Computed values

| crystal | system | method | remark | result |
|---|---|---|---|---|
| bare Ir(111) slab | Cl atom (in ClSi; bonded to Si) of reacted SiCl2 (split into ClSi (on Ir) and Cl (on Ir)), adsorbate coverage of 0.98 per nm² | PBEsol ΔSCF on r²SCAN+rVV10 geometries | its lab check passed, but had no case like this; other products may be lower | Cl 2p3/2 binding energy (referenced to the Fermi level, calibrated to one measured line) 199.11 eV |
| bare Co(0001) | Cl atom (in Cl2MoO; bonded to Mo, and to Co of the surface) of the adsorbed product of the step MoO2Cl2 → MoOCl2* + O*, coverage 1.19 per nm² | r²SCAN ΔSCF on r²SCAN+rVV10 geometries | its lab check passed, but had no case like this; the product may have lower forms | Cl 2p3/2 binding energy (referenced to the Fermi level, calibrated to one measured line) 198.72 eV |
| amorphous HfO2 with a surface OH density of 6.7 nm⁻² | Cl atom (bonded to Ti; accepting 3 H bonds from O; one of 3 alike) of intact adsorbed TiCl4, adsorbate coverage of 0.84 per nm² | HSE06 ΔSCF on r²SCAN+rVV10 geometries | its lab check passed, but had no case like this; one small patch, and a learned potential made the glass; a bond of the surface opens | binding energy Eb of the chlorine 2p3/2 level with respect to the vacuum level of the surface without adsorbates (calibrated to one measured line) 202.86 eV |
| bare a-InGaZnO4 surface | Cl atom (in ClMoO2; bonded to Mo) of reacted MoO2Cl2 (split into ClMoO2 (on Ga and O) and Cl (on Zn)), adsorbate coverage of 0.86 per nm² | PBEsol ΔSCF on r²SCAN+rVV10 geometries | its lab check passed, but had no case like this; one small patch, and a learned potential made the glass; other products may be lower | binding energy Eb of the chlorine 2p3/2 level with respect to the vacuum level of the surface without adsorbates (calibrated to one measured line) 205.91 eV |